Simulation summary

Mg3Sc3Pd2Au, (10-10) film, about 12 Å thick (on the ordered crystal's own axes), with Ca for the outermost Mg by PBEsol → DOS near E_F (about ±0.2 eV) 0.900 states/eV per atom
Sn2SbSe4(100) (space group Fdd2, #43), 6.9 Å film by r²SCAN+rVV10 → DOS near E_F (about ±0.2 eV) 0.372 states/eV per atom
RhAl6Ge2 (space group P-62m), (10-10) surface, 17.5 Å film by LDA → DOS near E_F (about ±0.2 eV) 0.270 states/eV per atom
NbPt2 intermetallic (space group I4/mmm, #139), (110) face, 11.9 Å film by r²SCAN+rVV10+SOC → DOS near E_F (about ±0.2 eV) 0.531 states/eV per atom
MoVS4 (space group Cm), sheet, 2 layers by HSE12 → DOS near E_F (about ±0.2 eV) 0.244 states/eV per atom
TiVCrMn intermetallic (space group P4mm, #99) by r2SCAN (remark: doubtful: the cells may be in different spin or electronic states, so their differences needn't come from the stated change) → DOS near E_F (about ±0.2 eV) 0.953 states/eV per atom
Ti2Nb2CN3 (space group P4mm), (110) surface, 10.8 Å film by HSE06 → DOS near E_F (about ±0.2 eV) 0.307 states/eV per atom
AgAl intermetallic (space group P4/mmm, #123), (110) face, 10.1 Å film by LDA (remark: doubtful) → DOS near E_F (about ±0.2 eV) 0.389 states/eV per atom
MgCuAs (space group P3m1) by AM05 → DOS near E_F (about ±0.2 eV) 0.124 states/eV per atom
TaSn2 intermetallic (space group P6222, #180), (0001) face, 7.4 Å film by r²SCAN+SOC → DOS near E_F (about ±0.2 eV) 0.912 states/eV per atom
hafnium manganese germanide (Hf2Mn3Ge) (space group P63/mmc, #194), (10-10) face, 12.8 Å film by SOGGA → DOS near E_F (about ±0.2 eV) 1.050 states/eV per atom, spin polarisation of the electronic states near the Fermi level 24.37 %, largest on-site spin moment 3.165 μ_B
BaIrNiCu (space group R3m), (11-20) surface, 8.4 Å film by rMS-RPBEl → DOS near E_F (about ±0.2 eV) 1.038 states/eV per atom